Computed values

adsorbate-free Cu(111), surface Cu atom (bonded to H and 9 Cu; level with the adsorbate-free surface's top heavy atom; one of 2 alike) beside the adsorbed product of the step C5H5* → C5H4* + H* (earlier: Cp is adsorbed alone), adsorbed at an areal density of 1.14/nm²
functional: r2SCAN ΔSCF on r2SCAN+rVV10 geometries
remark: its lab check passed, but had no case like this; the product may have lower forms
core-level Cu 2p3/2 binding energy (from the Fermi level, calibrated to one measured line): 932.72 eV
core-level Cu 2p3/2 binding-energy shift (relative to the substrate's own line): -0.08 eV
initial-state part of the Cu 2p3/2 shift (relative to the substrate's own line): -0.16 eV
final-state (screening) part of the Cu 2p3/2 shift (relative to the substrate's own line): 0.08 eV